First-principles data

(cyclopentadienyl)tris(dimethylamido)hafnium adsorbed on a full inhibitor layer of pyridine (bound by pyridine → pyridine*; 2.5 per nm²) on bare Ru(0001) surface (1.57 nm² periodic slab model) was studied in optB88-vdW//r2SCAN+rVV10 (remark: not checked against measurements), where its molecular adsorption energy, E(surface + molecule) − E(surface) − E(molecule) equals -1.08 eV. MoCl5 adsorbed on a full inhibitor layer of hexafluoroacetylacetone (enol) (bound by Hhfac → C5HO2F6* + ½ H2; 2.0 per nm²) on bare W(110) surface (1.48 nm² periodic slab model) was studied in r2SCAN+rVV10 (remark: not checked against measurements), where its molecular adsorption energy, E(surface + molecule) − E(surface) − E(molecule) equals -3.03 eV. H2O adsorbed on a full inhibitor layer of acetic acid (bound by AcOH + OH* → C2H3O2* + H2O; 6.7 per nm²) on a-HfO₂ (6.7 OH/nm²) (1.19 nm² periodic slab model) was studied in HSE06-D3(BJ)//r2SCAN+rVV10 (remark: r2SCAN+rVV10 missed its lab check on layers' densities and losses; one patch of a glass that a learned potential made), where its molecular adsorption energy, E(surface + molecule) − E(surface) − E(molecule) equals -0.59 eV. Within r2SCAN+rVV10, chlorotrimethylsilane adsorbed on a-SiO₂ (4.1 OH/nm²) (1.45 nm² periodic slab model) (remark: not checked against measurements; one patch of a glass that a learned potential made; the slab has a lower form) is found to have a molecular adsorption energy, E(surface + molecule) − E(surface) − E(molecule) of -0.83 eV. Within rev-vdW-DF2//r2SCAN+rVV10, MoF6 adsorbed on a full inhibitor layer of bis(dimethylamino)dimethylsilane (bound by SiMe2(NMe2)2 → SiC4H12N* + C2H6N*; 1.1 per nm²), less one molecule per cell, on clean (100) surface of TiN (1.78 nm² periodic slab model) (remark: not checked against measurements) is found to have a molecular adsorption energy, E(surface + molecule) − E(surface) − E(molecule) of -4.50 eV. Within rev-vdW-DF2//r2SCAN+rVV10, MoO2Br2 adsorbed on a full inhibitor layer of acetic acid (bound by AcOH + OH* → C2H3O2* + H2O; 5.4 per nm²) on a-Al₂O₃ (7.2 OH/nm²) (1.11 nm² periodic slab model) (remark: not checked against measurements; one patch of a glass that a learned potential made; the reference layer relaxed to a lower form; the slab has a lower form) is found to have a molecular adsorption energy, E(surface + molecule) − E(surface) − E(molecule) of -0.70 eV. Within HSE06-D3(BJ)//r2SCAN+rVV10, HfCl4 adsorbed on a full inhibitor layer of (dimethylamino)trimethylsilane (bound by SiMe3(NMe2) + H* → SiC3H9* + C2H7N; 2.8 per nm²) on Cu2O(100) with 5.6 bridging OH per nm² (a model of copper's native oxide) (1.43 nm² cell) (remark: not checked against measurements) is found to have a molecular adsorption energy, E(surface + molecule) − E(surface) − E(molecule) of -0.49 eV. Within r2SCAN+rVV10, bis(ethylbenzene)molybdenum adsorbed on a full inhibitor layer of bis(dimethylamino)dimethylsilane (bound by SiMe2(NMe2)2 → SiC6H17N2* + ½ H2; 2.0 per nm²) on bare Mo(110) (1.54 nm² cell) (remark: not checked against measurements; a structure isn't fully relaxed) is found to have a molecular adsorption energy, E(surface + molecule) − E(surface) − E(molecule) of -0.87 eV. Within r2SCAN+rVV10, tetrakis(dimethylamido)hafnium adsorbed on a full inhibitor layer of butanoic acid (bound by nPrCOOH + NH2* → C4H7O2* + NH3; 4.3 per nm²) on amorphous Si3N4 with 4.3 NH2 and 4.3 NH per nm² (1.16 nm² cell) (remark: not checked against measurements; one patch of a glass that a learned potential made; the slab has a lower form) is found to have a molecular adsorption energy, E(surface + molecule) − E(surface) − E(molecule) of -0.73 eV. Bis(acetylacetonato)dioxomolybdenum adsorbed on OH-terminated a-MoO₃ (4.1 OH/nm²) as a model for molybdenum native oxide (1.46 nm² periodic slab model) was studied in rev-vdW-DF2//r2SCAN+rVV10 (remark: not checked against measurements; one patch of a glass that a learned potential made), where its molecular adsorption energy, E(surface + molecule) − E(surface) − E(molecule) equals -1.55 eV. H2 adsorbed on bare Cu(100) surface (1.01 nm² periodic slab model) was studied in rev-vdW-DF2//r2SCAN+rVV10 (remark: this method missed its lab check on desorption), where its molecular adsorption energy, E(surface + molecule) − E(surface) − E(molecule) equals 0.05 eV.